Simulation summary

SrIn₂SnO₆ (No. 148), (0001) plane strained biaxially by -0.5% by hybrid DFT (HSE06) => CBM effective mass 0.34 m_0
Cd₂As₃I (No. 15) by DFT (PBEsol) => CBM effective mass 0.24 m_0
C16H10HgN4O2 (P-1) by TASK => CBM effective mass 1.24 m_0
Ca₃Ga₂O₆ (No. 139) by DFT (LDA) => CBM effective mass 0.38 m_0
Be₂Zn₅S₇ (No. 160), +3% equibiaxial strain in (0001), other strain components zero by PBEsol+D4 => CBM effective mass 0.22 m_0
Mg₂AlVO₆ (No. 146) by DFT (r2SCAN) (remark: doubtful) => CBM effective mass 2.32 m_0
dilithium disulfide (LiS) (No. 194), (0001) plane strained biaxially by +4.5% by hybrid DFT (HSE06) => CBM effective mass 0.76 m_0
Lu2OS2 (P21/c), at 10 GPa by DFT (PBEsol) => CBM effective mass 1.15 m_0